{"compound": "MgZnSnSe4", "space_group": "I-4, No. 82", "system": "Mg-site Au (AuMg), 1-in-5 replacement", "method": "DFT-PBEsol", "unit-cell edge length a [Å]": 5.801, "c-axis lattice parameter [Å]": 10.95, "average distance from the impurity site to the 4 nearest atoms [Å]": 2.551, "relative change in volume per atom [%]": -0.483}
{"compound": "PdNiSi2", "space_group": "Pmm2, No. 25", "system": "Si-site C (CSi) (next to 2 Ni, 4 Pd and 4 Si), 6.25% C doping", "method": "DFT (r2SCAN)", "unit-cell edge length a [Å]": 3.199, "cell length b [Å]": 3.197, "c-axis lattice parameter [Å]": 4.971, "average distance from the impurity site to the 10 nearest atoms [Å]": 2.550, "relative change in volume per atom [%]": -1.010}
{"compound": "SiGe2N4", "space_group": "I-42d, No. 122", "system": "Ge-site Sb (SbGe), 1-in-8 replacement", "method": "DFT (r2SCAN)", "unit-cell edge length a [Å]": 6.838, "c-axis lattice parameter [Å]": 6.631, "average distance from the impurity site to the 4 nearest atoms [Å]": 2.084, "relative change in volume per atom [%]": 3.648}
{"compound": "γ-CuBr", "space_group": "F-43m", "method": "DFT-PBEsol", "unit-cell edge length a [Å]": 5.587, "mass density [g/cm^3]": 5.463, "⟨dNN⟩ [Å]": 2.419, "average bond length from Br to its 4 closest atoms [Å]": 2.419, "experiment": "a = 5.69 Å (zinc blende, 300 K, X-ray diffraction), density 5.05 g/cm³"}
{"compound": "ordered W0.5Mo0.5Te2", "space_group": "P-6m2, No. 187", "system": "W-site In (InW), 1-in-4 replacement", "method": "rev-vdW-DF2", "unit-cell edge length a [Å]": 3.555, "c-axis lattice parameter [Å]": 14.53, "average distance from the impurity site to the 6 nearest atoms [Å]": 2.962, "relative change in volume per atom [%]": 3.896}
{"compound": "PbSiC2", "space_group": "P3m1, No. 156", "system": "Si-site Ge (GeSi) (site 3 of 3), 1-in-12 replacement", "method": "DFT-PBEsol", "unit-cell edge length a [Å]": 3.395, "c-axis lattice parameter [Å]": 16.91, "average distance from the impurity site to the 4 nearest atoms [Å]": 2.069, "relative change in volume per atom [%]": 0.548}
{"compound": "CsCl", "space_group": "Cmmm", "system": "under -3% of biaxial strain in the (110) plane", "method": "DFT (LDA)", "unit-cell edge length a [Å]": 5.453, "cell length b [Å]": 5.741, "c-axis lattice parameter [Å]": 3.856}
{"compound": "InMn2AlGe2", "space_group": "P4mm, No. 99", "system": "Ge-site Si (SiGe) (next to 1 Al, 4 In and 4 Mn), 12.5% Si doping", "method": "DFT-PBE", "unit-cell edge length a [Å]": 3.991, "c-axis lattice parameter [Å]": 6.096, "average distance from the impurity site to the 9 nearest atoms [Å]": 2.670, "relative change in volume per atom [%]": -1.147}
{"compound": "YInN2", "space_group": "P4/nmm, No. 129", "system": "In-site Si (SiIn), 1-in-8 replacement", "method": "DFT-PBE", "unit-cell edge length a [Å]": 3.452, "c-axis lattice parameter [Å]": 9.390, "average distance from the impurity site to the 6 nearest atoms [Å]": 2.212, "relative change in volume per atom [%]": 0.193}
{"compound": "Zn3SeTe2", "space_group": "I-4m2", "system": "Sb substituting for Te, 1 in 10", "method": "DFT-PBEsol", "unit-cell edge length a [Å]": 4.185, "c-axis lattice parameter [Å]": 17.78, "average distance from the impurity site to the 4 nearest atoms [Å]": 2.558, "relative change in volume per atom [%]": -0.102}
{"compound": "Hf2Zr2CN3", "space_group": "R3m, No. 160", "system": "N-site O (ON) (next to 3 Hf and 3 Zr), 1-in-12 replacement", "method": "DFT-PBE", "unit-cell edge length a [Å]": 3.254, "c-axis lattice parameter [Å]": 31.83, "average distance from the impurity site to the 6 nearest atoms [Å]": 2.358, "relative change in volume per atom [%]": 0.122}
{"compound": "CdZnSn2O6", "space_group": "R3, No. 146", "system": "Sn-site Ta (TaSn) (site 1 of 2), 1-in-8 replacement", "method": "DFT-PBEsol", "unit-cell edge length a [Å]": 5.419, "c-axis lattice parameter [Å]": 14.43, "average distance from the impurity site to the 6 nearest atoms [Å]": 2.009, "relative change in volume per atom [%]": 0.769}
{"compound": "SnGeSb4Te8", "space_group": "C2/m", "method": "rev-vdW-DF2", "unit-cell edge length a [Å]": 27.53, "cell length b [Å]": 4.329, "c-axis lattice parameter [Å]": 7.517, "mass density [g/cm^3]": 6.327, "⟨dNN⟩ [Å]": 3.031, "conventional unit cell angle β [deg]": 95.38}
{"compound": "MnFe2Co", "space_group": "P3m1, No. 156", "method": "DFT-PBEsol", "unit-cell edge length a [Å]": 2.433, "c-axis lattice parameter [Å]": 7.734, "mass density [g/cm^3]": 9.445, "⟨dNN⟩ [Å]": 2.380, "min. internuclear distance [Å]": 2.372}
{"compound": "GeSi5N8", "space_group": "I-4", "system": "C substituting for N (next to 1 Ge and 2 Si), 1 in 16", "method": "DFT-PBEsol", "unit-cell edge length a [Å]": 6.526, "c-axis lattice parameter [Å]": 6.571, "average distance from the impurity site to the 3 nearest atoms [Å]": 1.835, "relative change in volume per atom [%]": 1.154}
{"compound": "NbWS4", "space_group": "Cm", "method": "PBE+D3(BJ)", "unit-cell edge length a [Å]": 11.91, "cell length b [Å]": 3.230, "c-axis lattice parameter [Å]": 5.608, "mass density [g/cm^3]": 6.316, "⟨dNN⟩ [Å]": 2.417, "conventional unit cell angle β [deg]": 99.17}
{"compound": "B1 indium nitride", "method": "DFT-PBE", "unit-cell edge length a [Å]": 4.710, "mass density [g/cm^3]": 8.190, "⟨dNN⟩ [Å]": 2.355, "min. internuclear distance [Å]": 2.355, "experiment": "InN (wurtzite, P63mc): density 6.78 g/cm³"}
{"compound": "SrSnCO", "space_group": "P3m1, No. 156", "system": "O-site N (NO), 1-in-9 replacement", "method": "DFT-PBEsol", "unit-cell edge length a [Å]": 3.749, "c-axis lattice parameter [Å]": 6.154, "average distance from the impurity site to the 4 nearest atoms [Å]": 2.265, "relative change in volume per atom [%]": 0.443}
{"compound": "AlBNP", "space_group": "P-6m2, No. 187", "method": "PBE+D3(BJ)", "unit-cell edge length a [Å]": 3.158, "c-axis lattice parameter [Å]": 6.522, "mass density [g/cm^3]": 2.440, "⟨dNN⟩ [Å]": 1.823, "average bond length from P to its 3 closest atoms [Å]": 1.823}
{"compound": "MgGaAlO4", "space_group": "Imma", "method": "DFT-PBE", "unit-cell edge length a [Å]": 5.832, "cell length b [Å]": 5.913, "c-axis lattice parameter [Å]": 8.332}
{"compound": "CuZn2GaSe4", "space_group": "R3m, No. 160", "system": "Zn-site Al (AlZn) (site 1 of 2), ε_biaxial = +1%, strain plane (0001) in the ordered-cell basis, Al doping level 12.5%", "method": "DFT-PBEsol", "unit-cell edge length a [Å]": 4.031, "c-axis lattice parameter [Å]": 38.78, "average distance from the impurity site to the 4 nearest atoms [Å]": 2.441, "relative change in volume per atom [%]": 0.655}
{"compound": "cadmium indium selenide", "space_group": "Aem2, No. 39", "method": "DFT-PBEsol", "unit-cell edge length a [Å]": 8.276, "cell length b [Å]": 8.255, "c-axis lattice parameter [Å]": 11.56}
{"compound": "Mg3STe2", "space_group": "P-3m1, No. 164", "method": "DFT-PBEsol", "unit-cell edge length a [Å]": 4.012, "c-axis lattice parameter [Å]": 9.830, "mass density [g/cm^3]": 4.364, "⟨dNN⟩ [Å]": 2.808, "min. internuclear distance [Å]": 2.714}
{"compound": "chalcopyrite CuInS2", "space_group": "I-42d", "system": "Ni substituting for Cu, 1 in 8", "method": "DFT-PBE", "unit-cell edge length a [Å]": 5.568, "c-axis lattice parameter [Å]": 11.19, "average distance from the impurity site to the 4 nearest atoms [Å]": 2.256, "relative change in volume per atom [%]": -0.386}
{"compound": "TaSiC2", "space_group": "P3m1", "system": "P substituting for C (next to 3 Si and 1 Ta), 6.25% P", "method": "DFT-PBEsol", "unit-cell edge length a [Å]": 3.231, "c-axis lattice parameter [Å]": 11.06, "average distance from the impurity site to the 4 nearest atoms [Å]": 2.279, "relative change in volume per atom [%]": 2.726}
{"compound": "3C-SiC", "space_group": "F-43m", "method": "DFT-PBE", "unit-cell edge length a [Å]": 4.380, "experiment": "a = 4.36 Å (3C, 300 K)"}
{"compound": "aluminum nitride", "system": "(10-10) slab, ≈8-Å-thick layer", "method": "DFT-PBEsol", "unit-cell edge length a [Å]": 3.114, "cell length b [Å]": 4.984, "⟨dNN⟩ [Å]": 1.823, "vertical height h between the lowest and highest atoms [Å]": 6.205}
{"compound": "SbIn2Bi3", "space_group": "P-6m2, No. 187", "system": "In-site Ge (GeIn), 1-in-8 replacement", "method": "DFT-PBE", "unit-cell edge length a [Å]": 4.288, "c-axis lattice parameter [Å]": 12.04, "average distance from the impurity site to the 6 nearest atoms [Å]": 3.024, "relative change in volume per atom [%]": -1.273}
{"compound": "ordered WS0.5Se1.5", "space_group": "Pmn21, No. 31", "method": "PBE+D3(BJ)", "unit-cell edge length a [Å]": 3.245, "cell length b [Å]": 12.66, "c-axis lattice parameter [Å]": 5.615}
{"compound": "Ga2Al2SbAs3", "space_group": "Fmm2, No. 42", "system": "Al-site Si (SiAl), 1-in-8 replacement", "method": "DFT-PBEsol", "unit-cell edge length a [Å]": 8.172, "cell length b [Å]": 8.279, "c-axis lattice parameter [Å]": 11.47, "average distance from the impurity site to the 4 nearest atoms [Å]": 2.466, "relative change in volume per atom [%]": -0.005}
{"compound": "TaSnS2", "space_group": "P63/mmc, No. 194", "method": "DFT (r2SCAN)", "unit-cell edge length a [Å]": 3.329, "c-axis lattice parameter [Å]": 17.56, "experiment": "a = 3.307, c = 17.44 Å (neutron powder diffraction)"}
{"compound": "epsilon-FeSi", "space_group": "P213", "system": "Co substituting for Fe, 12.5% Co", "method": "DFT (r2SCAN)", "unit-cell edge length a [Å]": 4.431, "average distance from the impurity site to the 13 nearest atoms [Å]": 2.535, "relative change in volume per atom [%]": 1.792}